Relaxed structures from a DFT study of P on As's site at the As core of the 30° Shockley partial in GaAs (F-43m)

They can include metastable forms and reference structures, such as a clean host or a free molecule. Learned potentials proposed many of the starting structures, and made any amorphous part.

The defect in the dipole's cell (As287Ga288P, charge -2), relaxed in r2SCAN:
576
Lattice="21.4436 -19.6645 0.9696 20.3312 19.6645 -0.8532 0 0 16.0337" pbc="T T T"
As 12.497 9.402 -0.366
Ga 28.733 10.26 -0.276
As 17.185 6.115 -0.189
As 24.155 6.128 -0.152
Ga 19.505 6.932 -0.154
Ga 26.461 6.951 -0.203
As 19.491 9.39 -0.164
As 26.437 9.404 -0.203
Ga 14.83 10.211 -0.237
Ga 21.809 10.211 -0.155
As 14.859 12.673 -0.207
Ga 24.216 3.674 -0.101
As 21.821 12.667 -0.117
Ga 17.192 13.485 -0.131
Ga 24.137 13.495 -0.14
As 24.179 15.948 -0.064
As 17.257 15.941 -0.045
Ga 19.591 16.774 -0.017
P 12.845 -0.439 0.103
Ga 15.049 0.36 0.076
Ga 26.861 -2.859 0.233
Ga 12.931 -2.813 0.289
As 31.645 -3.586 0.393
Ga 10.722 -6.163 0.523
Ga 31.626 -6.069 0.491
As 10.684 -3.74 0.538
As 8.406 -6.97 0.614
Ga 6.159 -2.868 0.734
Ga 34.002 -2.809 0.861
As 6.289 -0.407 0.852
Ga 4.022 0.416 0.976
As 41.221 -0.426 1.098
Ga 38.936 0.41 1.16
As 4.237 2.876 1.205
As 34.163 -0.366 1.28
Ga 6.596 3.681 1.264
As 6.643 6.144 1.361
Ga 34.491 3.748 1.507
As 34.529 6.189 1.537
Ga 8.991 6.921 1.54
As 11.38 2.754 1.639
Ga 11.331 10.25 1.611
As 32.19 2.997 1.675
As 13.675 6.099 1.713
Ga 29.91 7.005 1.674
As 29.896 9.442 1.699
Ga 13.696 3.625 1.782
Ga 27.678 3.682 1.849
As 27.624 6.138 1.791
Ga 16 6.926 1.798
As 15.997 9.389 1.78
As 22.967 9.392 1.845
Ga 18.323 10.206 1.836
Ga 25.277 10.215 1.811
As 25.279 12.663 1.849
As 18.427 2.85 1.9
As 25.381 2.856 1.907
Ga 20.736 3.667 1.913
As 20.679 6.121 1.858
Ga 22.991 6.939 1.852
As 18.344 12.664 1.875
Ga 20.666 13.487 1.895
As 23.219 -0.421 2.041
As 30.043 -0.408 1.952
Ga 11.527 0.279 1.978
Ga 18.564 0.399 2.041
Ga 25.517 0.403 2.005
As 20.72 15.943 1.979
Ga 23.041 16.779 1.961
As 16.278 -0.425 2.077
As 18.733 -16.79 2.21
Ga 21.049 -15.963 2.176
As 21.043 -3.687 2.184
Ga 16.392 -2.874 2.209
Ga 23.353 -2.872 2.187
As 21.112 -13.506 2.251
Ga 16.502 -12.668 2.313
Ga 23.435 -12.688 2.259
As 16.505 -10.219 2.334
As 23.454 -10.23 2.287
Ga 18.814 -9.405 2.29
Ga 25.78 -9.417 2.329
As 18.791 -6.954 2.271
As 25.771 -6.959 2.303
Ga 14.154 -6.136 2.343
Ga 21.102 -6.14 2.254
As 14.097 -3.687 2.282
As 28.054 -3.68 2.281
Ga 30.374 -2.821 2.318
Ga 28.096 -6.137 2.373
Ga 32.17 0.656 2.376
As 30.453 -10.262 2.475
Ga 11.882 -9.431 2.461
As 11.87 -6.997 2.494
As 32.796 -6.936 2.532
Ga 7.252 -6.167 2.637
Ga 9.559 -2.865 2.582
As 7.271 -3.732 2.705
Ga 35.138 -6.152 2.755
As 35.193 -3.693 2.843
Ga 37.551 -2.892 2.938
Ga 7.508 0.372 2.869
As 2.847 -0.42 2.962
Ga 0.564 0.415 3.022
As 37.79 -0.438 3.147
Ga 35.508 0.365 3.245
As 9.663 -0.557 3.291
As 7.755 2.828 3.27
As 35.618 2.854 3.461
Ga 10.139 3.55 3.57
As 10.159 6.051 3.575
Ga 33.382 6.993 3.562
As 12.494 9.396 3.642
Ga 31.084 3.85 3.69
As 31.052 6.264 3.681
Ga 12.483 6.914 3.687
Ga 28.739 10.227 3.727
As 14.926 2.824 3.826
As 28.841 2.862 3.841
As 17.187 6.118 3.818
Ga 26.463 6.949 3.802
As 19.49 9.389 3.843
As 26.434 9.397 3.803
Ga 14.824 10.212 3.771
As 14.849 12.677 3.804
As 21.914 2.851 3.927
Ga 17.235 3.661 3.882
Ga 24.215 3.669 3.905
As 24.158 6.123 3.853
Ga 19.506 6.934 3.854
Ga 21.807 10.209 3.852
As 21.818 12.664 3.889
Ga 17.181 13.485 3.881
Ga 24.133 13.49 3.865
As 24.174 15.944 3.944
As 19.76 -0.42 4.048
Ga 22.053 0.399 4.033
Ga 28.913 0.382 3.977
As 17.237 15.942 3.975
Ga 19.568 16.774 3.996
As 12.843 -0.45 4.094
As 26.628 -0.422 4.052
Ga 15.117 0.37 4.082
As 22.188 -16.786 4.174
Ga 17.581 -15.966 4.232
Ga 24.522 -15.96 4.182
As 17.577 -3.694 4.209
As 24.532 -3.693 4.215
Ga 19.874 -2.871 4.178
Ga 26.849 -2.867 4.249
As 17.643 -13.507 4.299
As 24.59 -13.501 4.266
Ga 19.955 -12.686 4.264
Ga 26.925 -12.691 4.326
As 19.969 -10.23 4.291
As 26.954 -10.226 4.348
Ga 15.35 -9.406 4.349
Ga 22.286 -9.414 4.288
As 15.329 -6.96 4.333
As 22.269 -6.959 4.268
Ga 17.631 -6.142 4.277
Ga 24.588 -6.147 4.291
Ga 12.956 -2.886 4.311
As 13.052 -10.24 4.438
As 29.301 -6.936 4.404
As 31.66 -3.584 4.398
Ga 29.29 -9.412 4.453
Ga 10.72 -6.208 4.528
Ga 31.631 -6.068 4.497
As 10.692 -3.785 4.541
As 8.402 -6.999 4.616
Ga 6.156 -2.88 4.735
Ga 34.041 -2.846 4.854
As 6.274 -0.414 4.862
Ga 32.255 0.651 4.859
Ga 4.005 0.418 4.983
As 41.16 -0.424 5.124
Ga 38.872 0.411 5.2
As 4.231 2.877 5.213
As 34.377 -0.431 5.276
Ga 6.591 3.677 5.263
As 6.641 6.14 5.37
Ga 34.512 3.752 5.486
As 34.537 6.191 5.546
Ga 8.99 6.913 5.541
As 32.228 2.975 5.639
Ga 11.329 10.248 5.618
As 11.376 2.755 5.664
As 13.673 6.094 5.72
Ga 29.904 7.005 5.714
As 29.895 9.437 5.722
Ga 13.708 3.62 5.788
Ga 27.669 3.683 5.828
As 27.618 6.137 5.801
Ga 16.001 6.923 5.805
As 15.996 9.385 5.786
Ga 18.322 10.201 5.844
Ga 25.273 10.201 5.818
As 30.241 -0.351 5.947
As 18.438 2.851 5.904
As 25.374 2.854 5.916
Ga 20.744 3.668 5.921
As 20.681 6.121 5.864
Ga 22.992 6.935 5.857
As 22.963 9.386 5.852
As 25.265 12.648 5.855
As 18.342 12.658 5.88
Ga 20.663 13.483 5.901
Ga 18.614 0.401 6.045
Ga 25.481 0.401 6.042
As 20.711 15.938 5.981
Ga 23.028 16.776 5.962
As 16.341 -0.432 6.07
As 23.194 -0.424 6.067
Ga 11.627 0.319 6.102
As 18.717 -16.788 6.223
Ga 21.035 -15.959 6.188
As 21.042 -3.689 6.198
Ga 16.422 -2.882 6.213
Ga 23.35 -2.874 6.199
As 21.105 -13.502 6.262
Ga 16.507 -12.666 6.319
Ga 23.428 -12.682 6.27
As 16.507 -10.218 6.346
As 23.453 -10.223 6.297
Ga 18.815 -9.407 6.301
Ga 25.781 -9.409 6.34
As 18.792 -6.956 6.285
As 25.777 -6.949 6.312
Ga 21.101 -6.141 6.266
As 14.139 -3.726 6.288
As 28.075 -3.66 6.286
Ga 30.401 -2.784 6.317
Ga 14.176 -6.17 6.354
Ga 28.106 -6.123 6.38
As 30.452 -10.268 6.482
Ga 11.893 -9.472 6.464
As 11.896 -7.049 6.478
As 32.791 -6.937 6.542
Ga 7.239 -6.205 6.637
Ga 9.554 -3.036 6.596
As 7.237 -3.769 6.713
Ga 35.131 -6.152 6.774
As 35.176 -3.691 6.878
Ga 7.339 0.405 6.923
Ga 37.528 -2.88 6.959
As 2.819 -0.422 6.953
Ga 0.55 0.419 7.014
As 9.524 -0.633 7.172
As 37.705 -0.419 7.201
Ga 35.412 0.444 7.335
As 7.756 2.832 7.28
As 35.599 2.902 7.485
Ga 10.155 3.569 7.596
As 10.156 6.06 7.586
Ga 33.38 6.98 7.578
As 12.494 9.397 7.649
Ga 31.085 3.729 7.678
As 31.072 6.179 7.683
Ga 12.486 6.917 7.694
Ga 28.73 10.23 7.736
As 14.944 2.837 7.832
As 28.812 2.884 7.84
As 17.193 6.124 7.825
Ga 26.459 6.94 7.813
As 26.431 9.389 7.812
Ga 14.828 10.207 7.779
As 14.855 12.67 7.809
Ga 28.997 0.44 7.912
As 21.915 2.85 7.939
Ga 17.253 3.669 7.886
Ga 24.217 3.671 7.916
As 24.153 6.123 7.864
Ga 19.512 6.936 7.861
As 19.49 9.391 7.852
Ga 21.807 10.207 7.861
As 21.811 12.661 7.898
Ga 17.187 13.482 7.886
Ga 24.124 13.48 7.872
As 24.147 15.933 7.946
As 26.696 -0.41 8.032
As 17.248 15.938 7.973
Ga 19.578 16.773 8.004
As 12.949 -0.465 8.08
As 19.748 -0.42 8.081
Ga 15.198 0.392 8.053
Ga 22.038 0.398 8.06
As 22.185 -16.784 8.179
Ga 17.579 -15.958 8.249
Ga 24.518 -15.955 8.189
As 17.576 -3.694 8.229
As 24.54 -3.684 8.223
Ga 19.874 -2.872 8.193
As 17.639 -13.5 8.313
As 24.587 -13.498 8.273
Ga 19.953 -12.683 8.277
Ga 26.925 -12.696 8.336
As 19.971 -10.227 8.303
Ga 22.287 -9.41 8.299
As 22.273 -6.954 8.278
Ga 17.629 -6.145 8.293
Ga 24.593 -6.14 8.3
Ga 12.993 -2.917 8.293
Ga 26.859 -2.858 8.25
As 26.953 -10.23 8.357
Ga 15.346 -9.418 8.366
As 15.328 -6.971 8.358
As 29.297 -6.939 8.413
As 31.644 -3.586 8.41
As 13.043 -10.244 8.465
Ga 29.288 -9.416 8.459
Ga 10.742 -6.303 8.501
Ga 31.625 -6.07 8.508
As 10.762 -3.898 8.497
As 8.4 -7.004 8.62
Ga 6.119 -2.901 8.738
Ga 34.002 -2.808 8.878
As 6.149 -0.429 8.879
Ga 3.91 0.434 8.991
As 41.197 -0.427 9.131
Ga 38.918 0.41 9.186
As 4.224 2.881 9.222
As 34.165 -0.366 9.299
Ga 6.597 3.668 9.283
As 6.641 6.134 9.381
Ga 34.491 3.747 9.531
As 34.53 6.188 9.569
Ga 8.99 6.915 9.557
Ga 11.33 10.247 9.627
As 9.576 -0.631 9.741
As 11.427 2.795 9.672
As 32.19 2.997 9.695
As 13.688 6.12 9.726
Ga 29.91 7.002 9.693
As 29.895 9.439 9.719
Ga 13.741 3.658 9.796
As 27.623 6.137 9.81
Ga 16.014 6.937 9.814
As 16.002 9.397 9.797
Ga 25.276 10.208 9.825
As 18.433 2.853 9.917
As 25.381 2.856 9.926
Ga 20.741 3.668 9.93
Ga 27.678 3.681 9.868
As 20.681 6.122 9.875
Ga 22.992 6.938 9.869
As 22.966 9.39 9.861
Ga 18.327 10.21 9.854
As 18.344 12.667 9.892
As 25.273 12.657 9.858
Ga 20.666 13.486 9.914
As 30.044 -0.407 9.97
Ga 11.769 0.37 10.031
Ga 25.517 0.403 10.028
As 20.715 15.941 9.996
Ga 23.034 16.774 9.98
As 16.293 -0.422 10.107
As 23.218 -0.42 10.07
Ga 18.58 0.402 10.072
As 18.726 -16.79 10.23
Ga 21.04 -15.959 10.198
As 21.046 -3.687 10.211
Ga 16.412 -2.874 10.227
Ga 23.355 -2.871 10.209
As 21.107 -13.503 10.271
Ga 16.501 -12.668 10.336
Ga 23.429 -12.685 10.281
As 23.452 -10.227 10.306
Ga 18.815 -9.407 10.313
Ga 25.778 -9.414 10.348
As 18.793 -6.955 10.298
As 25.769 -6.956 10.321
Ga 21.103 -6.14 10.277
As 14.125 -3.711 10.312
As 28.053 -3.679 10.298
Ga 30.373 -2.821 10.335
As 16.505 -10.219 10.363
Ga 14.163 -6.158 10.367
Ga 28.096 -6.136 10.39
Ga 9.574 -3.004 10.428
Ga 32.171 0.656 10.395
As 30.452 -10.267 10.491
Ga 11.884 -9.441 10.492
As 11.872 -7.006 10.524
As 32.795 -6.938 10.548
Ga 7.247 -6.191 10.641
As 7.262 -3.752 10.694
Ga 35.137 -6.154 10.773
Ga 7.505 0.392 10.77
As 35.192 -3.695 10.861
Ga 37.549 -2.894 10.959
As 2.824 -0.425 10.996
Ga 0.547 0.417 11.054
As 37.787 -0.44 11.175
Ga 35.507 0.363 11.27
As 7.808 2.816 11.276
As 35.618 2.851 11.483
Ga 10.19 3.571 11.616
As 10.166 6.064 11.594
Ga 33.379 7.006 11.591
Ga 31.085 3.853 11.71
As 31.051 6.268 11.703
Ga 12.493 6.923 11.706
As 12.497 9.402 11.659
Ga 28.742 10.24 11.743
As 14.929 2.849 11.848
As 17.191 6.124 11.836
Ga 26.465 6.955 11.82
As 26.437 9.405 11.82
Ga 14.829 10.216 11.79
As 14.851 12.681 11.821
As 21.912 2.853 11.948
As 28.842 2.865 11.86
Ga 17.246 3.667 11.9
Ga 24.215 3.672 11.924
As 24.159 6.126 11.872
Ga 19.511 6.937 11.871
As 19.494 9.393 11.86
Ga 21.812 10.213 11.87
As 21.826 12.668 11.906
Ga 17.185 13.487 11.901
Ga 24.142 13.493 11.882
Ga 28.915 0.383 11.996
As 17.243 15.943 11.994
As 24.191 15.948 11.95
Ga 19.576 16.774 12.019
As 12.783 -0.436 12.137
As 19.746 -0.417 12.088
As 26.631 -0.421 12.072
Ga 15.079 0.399 12.077
Ga 22.043 0.401 12.061
As 22.187 -16.785 12.191
Ga 24.522 -15.96 12.204
As 17.571 -3.687 12.239
As 24.534 -3.692 12.235
Ga 19.87 -2.869 12.202
Ga 17.58 -15.966 12.254
As 17.643 -13.507 12.321
As 24.589 -13.501 12.284
Ga 19.955 -12.687 12.285
Ga 26.925 -12.693 12.346
As 19.971 -10.23 12.312
Ga 22.287 -9.413 12.308
As 22.271 -6.959 12.288
Ga 17.627 -6.138 12.301
Ga 24.59 -6.145 12.31
Ga 12.941 -2.884 12.297
Ga 26.85 -2.866 12.268
As 26.954 -10.227 12.363
Ga 15.347 -9.398 12.377
As 15.321 -6.951 12.372
As 29.301 -6.936 12.42
As 31.66 -3.585 12.414
As 13.045 -10.221 12.478
Ga 29.29 -9.412 12.468
Ga 10.688 -6.126 12.511
Ga 31.631 -6.07 12.514
As 10.645 -3.668 12.514
As 8.396 -6.982 12.631
Ga 6.181 -2.889 12.747
As 6.398 -0.43 12.829
Ga 34.041 -2.848 12.872
Ga 32.254 0.651 12.878
Ga 4.093 0.408 12.954
As 41.167 -0.426 13.159
Ga 38.878 0.41 13.228
As 4.255 2.869 13.219
As 34.374 -0.434 13.297
Ga 6.614 3.663 13.283
As 6.652 6.132 13.376
Ga 34.511 3.753 13.504
As 34.538 6.193 13.565
Ga 8.994 6.923 13.563
Ga 11.331 10.251 13.636
As 11.403 2.775 13.699
As 32.228 2.976 13.657
As 13.682 6.113 13.741
Ga 29.905 7.021 13.733
As 29.892 9.458 13.742
Ga 13.713 3.646 13.817
Ga 27.67 3.69 13.845
As 27.62 6.147 13.819
Ga 16.008 6.933 13.824
As 16.002 9.394 13.804
Ga 25.279 10.215 13.837
As 18.427 2.853 13.927
As 25.375 2.858 13.934
Ga 20.738 3.667 13.941
As 20.68 6.121 13.883
Ga 22.992 6.939 13.876
As 22.968 9.392 13.87
Ga 18.328 10.208 13.862
As 18.352 12.665 13.898
As 25.279 12.664 13.875
Ga 20.675 13.489 13.919
As 30.243 -0.351 13.965
As 20.735 15.944 13.998
Ga 23.06 16.783 13.981
As 16.25 -0.417 14.104
As 23.195 -0.423 14.085
Ga 18.55 0.401 14.068
Ga 25.482 0.404 14.06
As 18.721 -16.79 14.241
Ga 21.04 -15.962 14.208
As 21.04 -3.688 14.218
Ga 16.386 -2.866 14.227
Ga 23.349 -2.873 14.218
Ga 11.592 0.327 14.156
As 21.108 -13.505 14.281
Ga 16.507 -12.664 14.338
Ga 23.431 -12.684 14.29
As 23.456 -10.226 14.314
Ga 18.815 -9.404 14.32
As 18.791 -6.954 14.304
As 25.779 -6.95 14.328
Ga 21.101 -6.14 14.284
As 14.089 -3.676 14.32
As 28.077 -3.661 14.303
Ga 30.402 -2.785 14.334
As 16.507 -10.216 14.367
Ga 25.783 -9.41 14.356
Ga 14.146 -6.127 14.376
Ga 28.108 -6.124 14.397
As 30.454 -10.262 14.497
Ga 11.871 -9.396 14.483
As 11.846 -6.949 14.501
As 32.793 -6.935 14.559
Ga 9.544 -2.854 14.604
Ga 7.252 -6.17 14.662
As 7.267 -3.736 14.732
Ga 35.133 -6.151 14.792
As 35.178 -3.691 14.896
Ga 7.516 0.398 14.897
Ga 37.531 -2.881 14.977
As 2.907 -0.417 14.955
Ga 0.613 0.413 15.024
As 37.706 -0.421 15.221
As 9.658 -0.547 15.251
As 7.768 2.845 15.301
Ga 35.412 0.443 15.353
As 35.602 2.9 15.499
Ga 10.151 3.585 15.617
As 10.159 6.075 15.602
Ga 33.374 6.998 15.585
Ga 31.085 3.733 15.693
As 31.071 6.185 15.697
Ga 12.487 6.924 15.716
Ga 28.998 0.442 15.928
As 14.917 2.821 15.857
As 28.813 2.887 15.856
Ga 17.229 3.655 15.91
As 26.699 -0.41 16.046
As 21.912 2.852 15.957
As 19.73 -0.419 16.084
Ga 22.025 0.399 16.069
As 22.202 -16.788 16.192
Ga 24.537 -15.967 16.204
As 17.556 -3.686 16.238
As 24.543 -3.686 16.239
Ga 19.858 -2.871 16.206
Ga 17.582 -15.96 16.266
As 17.643 -13.502 16.329
As 24.596 -13.507 16.286
Ga 19.955 -12.685 16.293
Ga 26.933 -12.699 16.346
As 19.974 -10.228 16.318
Ga 22.29 -9.411 16.315
As 22.275 -6.956 16.293
Ga 17.618 -6.136 16.304
Ga 24.595 -6.141 16.316
As 26.956 -10.232 16.369
Ga 15.34 -9.403 16.378
As 15.313 -6.954 16.366
As 29.298 -6.938 16.43
As 13.033 -10.22 16.465
Ga 29.29 -9.414 16.477
